Calculated properties

Q: What does PBEsol give for SrCaMoAgO6 in Cm, no. 8?
A: The cell volume per atom is 13.1 Å³/atom.